formula, space group, theory, volume [Å³/atom]
ZnIr₂Sn₂, C2/m, r2SCAN, 18.1